Compound	Symmetry	Method	Optical dielectric constant (real part, 633 nm)	Imaginary part of the dielectric constant at a wavelength of 633 nm
BaAg4In6	P-6m2	r2SCAN meta-GGA	-18	24
Hf2ZrNbO	P4/mmm	r2SCAN meta-GGA	-3.1	23
YRh2Al	Fm-3m	r2SCAN meta-GGA	-3.8	7.7
Ti2Ni3Zn2	R-3m	r2SCAN meta-GGA	2.5	19
Pt5AgZn6	Cmmm	r2SCAN meta-GGA	-6.9	12
CaRh3Ge7	R-3c	r2SCAN meta-GGA	7.7	23
Sc2Pd2Al3	C2/m	r2SCAN meta-GGA	-5.5	15
NbTcSi	P-62m	r2SCAN meta-GGA	21	31